Compound	Space group	System	Method	Remark	Result
As6Cd2Zn	No. 22	-	HSE06	-	calculated least direct gap 1.49 eV
GeMg6S6Se2	No. 225	-	HSE06	-	volume 19.4 Å³ per atom
AsGa3S3	No. 186	-	r2SCAN+rVV10	-	formation energy -0.68 eV per atom
As4CdGa2Ge	No. 121	-	HSE06	-	calculated band gap 0.82 eV
GaMg6O8	No. 225	-	r2SCAN	-	volume 9.8 Å³ per atom
Cd2CsTe4Y	No. 12	bands: hse06, direction: fastest, kelvin: 300, field: 100, length: 50	ensemble Monte Carlo (on r2SCAN's valleys corrected by HSE06)	still rising where the simulation ends	maximum drift velocity of electrons 0.30 10⁷ cm/s
Bi2S4Sn2Te	No. 164	-	HSE06+D3	-	calculated band gap 0.90 eV
GaInNi2	No. 25	compare: mixture	PBEsol	-	band gap in PBEsol 0.00 eV